Computed values

[r²SCAN+rVV10] clean Si(001)-2×1 at an in-plane strain of +1.5%, reaction Ge (adatom) + Si (top layer) → Ge (top layer) + Si (adatom) (incorporation of an adatom), surface cell area 2.44 nm²: mean Ge–host bond length (Ge as an adatom) = 2.48 Å, average Ge–host bond length for Ge in the top layer = 2.47 Å